First-principles data

When gaseous HfCp(OtBu)3 is calculated with PBE0-D3(BJ), the shortest centre–ligand Hf–C bond length is 2.533 Å, the d_max(Hf-C), center to ligand is 2.542 Å, the Hf-L bond length (L bound through O) is 1.919 Å, the IAO charge on the central Hf is 1.46 e and the central-atom Hf charge from Bader charge analysis is 2.57 e.

When gaseous HfCpMe2⁻ (singlet, anion of: (cyclopentadienyl)dimethylhafnium) is calculated with ωB97X-D3(BJ), the minimum Hf–C distance between central atom and ligand is 2.275 Å, the maximum centre-to-ligand Hf–C distance is 2.591 Å, the C–Hf–C angle is 122 degrees, the minimum C–Hf–Cp angle is 114 degrees and the max ∠(C–Hf–Cp) is 124 degrees.

We ran ωB97X-D3(BJ) on gaseous HfCp2H2 (name: bis(cyclopentadienyl)dihydridohafnium) and found that its minimum Hf–C distance between central atom and ligand is 2.468 Å, its maximum centre-to-ligand Hf–C distance is 2.508 Å, its hafnium–hydrogen distance (centre to ligand) is 1.861 Å, its Cp(centroid)–Hf–Cp(centroid) angle is 135 degrees, its θ_min(Cp–Hf–H) is 103 degrees and its widest Cp-Hf-H bond angle is 104 degrees.

We ran ωB97X-D3(BJ) on gaseous Hf(EtCp)(NMe2)2⁺ (singlet, rearranged, cation of: bis(dimethylamido)(ethylcyclopentadienyl)hafnium) and found that its d_min(Hf–C) is 2.431 Å and its d_min(Hf–N) is 1.988 Å.

We ran ωB97X-D3(BJ) on gaseous Hf(EtCp)⁺ (singlet, cation of: (ethylcyclopentadienyl)hafnium) (remark: a ground state's spin is unsure) and found that its minimum Hf–C distance between central atom and ligand is 2.395 Å and its maximum centre-to-ligand Hf–C distance is 2.447 Å.

We ran ωB97X-D3(BJ) on gaseous HfCp2H2⁺ (doublet, rearranged, cation of: bis(cyclopentadienyl)dihydridohafnium) and found that its d_min(Hf–C) is 2.413 Å and its d_min(Hf–H) is 2.058 Å.

We ran PBE0-D3(BJ) on gaseous HfCp2Cl2 and found that its shortest centre–ligand Hf–C bond length is 2.480 Å, its d_max(Hf-C), center to ligand is 2.519 Å, its Hf-L bond length (L bound through Cl) is 2.398 Å, its IAO charge on the central Hf is 1.22 e and its central-atom Hf charge from Bader charge analysis is 2.26 e.

When gaseous Hf(MeCp)2Me(OMe)⁻ (doublet, anion of: methoxo(methyl)bis(methylcyclopentadienyl)hafnium) is calculated with ωB97X-D3(BJ) (remark: more diffuse functions might bind the anion more; the ion is at best metastable), the minimum Hf–C distance between central atom and ligand is 2.347 Å, the maximum centre-to-ligand Hf–C distance is 2.593 Å, the d(Hf–O) is 2.089 Å, the smallest C-Hf-MeCp angle is 104 degrees, the largest C-Hf-MeCp angle is 107 degrees and the C-Hf-O bond angle is 87 degrees.

We ran PBE0-D3(BJ) on gaseous HfCp2(OiPr)2 and found that its shortest centre–ligand Hf–C bond length is 2.523 Å, its d_max(Hf-C), center to ligand is 2.547 Å, its Hf-L bond length (L bound through O) is 1.950 Å, its IAO charge on the central Hf is 1.42 e and its central-atom Hf charge from Bader charge analysis is 2.43 e.

When gaseous HfCp(OMe)3⁺ (doublet, cation of: (cyclopentadienyl)trimethoxohafnium) is calculated with ωB97X-D3(BJ), the minimum Hf–C distance between central atom and ligand is 2.636 Å, the maximum centre-to-ligand Hf–C distance is 2.702 Å, the minimum Hf–O distance between central atom and ligand is 1.896 Å, the maximum centre-to-ligand Hf–O distance is 1.909 Å, the θ_min(Cp–Hf–O) is 99 degrees and the widest Cp-Hf-O bond angle is 114 degrees.

When gaseous Hf(MeCp) (name: (methylcyclopentadienyl)hafnium) is calculated with ωB97X-D3(BJ), the minimum Hf–C distance between central atom and ligand is 2.421 Å and the maximum centre-to-ligand Hf–C distance is 2.534 Å.

We ran ωB97X-D3(BJ) on gaseous Hf(MeCp)Me(OMe) (name: methoxo(methyl)(methylcyclopentadienyl)hafnium) and found that its minimum Hf–C distance between central atom and ligand is 2.250 Å, its maximum centre-to-ligand Hf–C distance is 2.553 Å, its d(Hf–O) is 1.926 Å, its C-Hf-MeCp angle is 113 degrees, its C-Hf-O bond angle is 111 degrees and its MeCp-Hf-O angle is 136 degrees.

When gaseous HfCp2(OMe)2 (name: bis(cyclopentadienyl)dimethoxohafnium) is calculated with ωB97X-D3(BJ), the minimum Hf–C distance between central atom and ligand is 2.529 Å, the maximum centre-to-ligand Hf–C distance is 2.546 Å, the hafnium–oxygen distance (centre to ligand) is 1.974 Å, the Cp(centroid)–Hf–Cp(centroid) angle is 129 degrees, the θ_min(Cp–Hf–O) is 105 degrees and the widest Cp-Hf-O bond angle is 108 degrees.

We ran ωB97X-D3(BJ) on gaseous HfCp(NMe2) (name: (cyclopentadienyl)(dimethylamido)hafnium) and found that its minimum Hf–C distance between central atom and ligand is 2.531 Å, its maximum centre-to-ligand Hf–C distance is 2.563 Å, its d(Hf–N) is 2.039 Å and its ∠(Cp_cent–Hf–N) is 178 degrees.

We ran ωB97X-D3(BJ) on gaseous HfCp2(OMe)⁺ (singlet, cation of: bis(cyclopentadienyl)(methoxo)hafnium) and found that its minimum Hf–C distance between central atom and ligand is 2.463 Å, its maximum centre-to-ligand Hf–C distance is 2.506 Å, its d(Hf–O) is 1.898 Å, its Cp(centroid)–Hf–Cp(centroid) angle is 133 degrees, its θ_min(Cp–Hf–O) is 113 degrees and its widest Cp-Hf-O bond angle is 114 degrees.

We ran PBE0-D3(BJ) on gaseous [HfEt4]2 and found that its shortest centre–ligand Hf–C bond length is 2.219 Å, its d_max(Hf-C), center to ligand is 2.431 Å, its IAO charge on the central Hf is 1.33 e, its central-atom Hf charge from Bader charge analysis is 2.25 e and its through-space distance between the two central atoms is 3.114 Å.